DFT results

Within HSE06 on r²SCAN geometries, diamond-structure Ge (Fd-3m) in which Mg replaces 1.56% of the atoms (N_Mg = 6.8×10²⁰ cm⁻³) (regularly spaced neutral dopants, constrained to the pristine r2SCAN cell, no SO coupling, CBM assigned to the L point) (remark: not checked against measurements) is found to have a dopant scattering potential for holes (rms matrix element times cell volume, between states 0.55 Å⁻¹ apart and 0.38 eV from the band edge) of 170 eV Å³.